First-principles data

formula  space group  theory  remark  electron effective mass m* [m₀]
Ag$_2$AlBS$_4$  I-4, tetragonal  LDA  -  0.22
ordered Mg$_{0.8}$Zn$_{0.2}$Se  R-3m, rhombohedral  r2SCAN  -  0.31
CsGeF3  P21/m  mBJ  -  1.72
LiH$_2$I  Pmmn, orthorhombic  r²SCAN+D3(BJ)  -  0.75
Ba$_4$Cd$_2$BiAsSb$_2$  Pm, monoclinic  PBEsol  doubtful: the gap is so narrow that the bands may be inverted  0.30
MgIn2ZnF6  Fm-3m  HISS+SOC  -  0.42
C$_2$MgN$_2$S$_2$  P2$_1$/c, monoclinic  rVV10  -  1.13
Mg$_4$SSe$_2$Te  R3m, rhombohedral  HSE06  -  0.22
Pb5 S1 Se1 Te3  No. 160  PBEsol  -  0.35
Cd$_2$Zn$_2$S$_3$Se  R3m, rhombohedral  PBEsol  -  0.12
CuNbVO$_6$  P1, triclinic  PBEsol  doubtful  3.98
Pb4ZnS3Se2  R3m  MS-B86bl  -  0.26